{"compound": "CoMo3NPt", "space_group": "No. 198", "method": "DFT (r2SCAN)", "field gradient Vzz (Mo) [×10²¹ V/m²]": 5.78, "field gradient's asymmetry (Mo)": 0.74, "quadrupole coupling size (Mo) [MHz]": 3.08, "highest NQR line (Mo) [MHz]": 0.850, "field gradient Vzz (Co) [×10²¹ V/m²]": -0.83, "field gradient's asymmetry (Co)": 0.00}
{"compound": "As2BaInTl", "space_group": "No. 12", "method": "r²SCAN+rVV10", "field gradient Vzz (Ba) [×10²¹ V/m²]": 3.39, "field gradient's asymmetry (Ba)": 0.34, "quadrupole coupling size (Ba) [MHz]": 19.3, "highest NQR line (Ba) [MHz]": 9.84, "field gradient Vzz (Tl) [×10²¹ V/m²]": -14.2, "field gradient's asymmetry (Tl)": 0.65}